DFT results

## YTaN2O (space group C2/m)
PBEsol results
energy relative to the Fmmm phase: -16.09 meV/atom
hole effective mass (harmonic mean over directions): 0.341 m_e

## cubic triuranium silicide
PET-OMat-S (machine-learned potential) results
energy relative to the Fmmm phase: 27.12 meV/atom

## Cr2Fe (space group P-3m1)
PET-OMat-S (machine-learned potential) results
energy relative to the Fmmm phase: 51.67 meV/atom